DFT results

formula  case  theory  remark  ¹⁷O NMR quadrupolar coupling parameter C_Q [MHz]  asymmetry parameter η of the electric field gradient tensor
low-density non-crystalline InGaZnO₄ (mass density 5.53 g/cm³)  O atom (bonded to 1 In, 1 Ga and 1 Zn at 1.83 to 2.09 Å), undefected host, quenched structure no. 1  r²SCAN  such values missed their lab check; a learned potential made the glass  4.20  0.43